First-principles data

Calculations on Al5P3N2 (R3m) with PET-MAD-S 1.6 (machine-learned potential) yield an average volume per atom of 16 A^3/atom. Calculations on BiCoO2S (Pmm2) with rev-vdW-DF2 yield an average volume per atom of 15 A^3/atom.